First-principles data

At the r2SCAN meta-GGA level, Co5Cr [No. 12] (remark: doubtful) shows a formation energy of 0.2 eV/atom.